Calculated properties

* atomic Ni adsorbed on Al/Ni-terminated NiAl(110) precovered with 4.3 Al(CH3) per nm², A = 0.94 nm²: optB88-vdW//rev-vdW-DF2 (remark: the same calculation in rev-vdW-DF2 missed its lab check on clean surfaces) E_form relative to bulk Ni -0.53 eV, change in E_ads with respect to the pristine surface (positive = less strongly bound) -1.44 eV
* NH₂ on the dmpd-covered Ru(101̄5) surface (1.2 dmpd nm⁻²), 1.69 nm² cell, dmpd: 2,4-dimethylpentadienyl: optB88-vdW//rev-vdW-DF2 (remark: the same calculation in rev-vdW-DF2 missed its lab check on clean surfaces) formation energy (reference species: NH₃(g), H₂(g)) -1.13 eV
* CF3C(O)2CC(CF3)O adsorbed on Rh(100): rev-vdW-DF2 (remark: this method missed its lab check) formation energy with H₂O(g), CH₄(g), HF(g) and H₂(g) as reference species 9.24 eV
* CHCCC adsorbed on the Al/Ru-terminated RuAl(110) surface: RPBE//rev-vdW-DF2 (remark: the same calculation in rev-vdW-DF2 missed its lab check) formation energy (reference species: CH₄(g), H₂(g)) 6.83 eV